Task: estimate the r2SCAN+rVV10 result for TcNaCs2Br6 [Fm-3m, No. 225].
Answer: volume 31.7 Å³/atom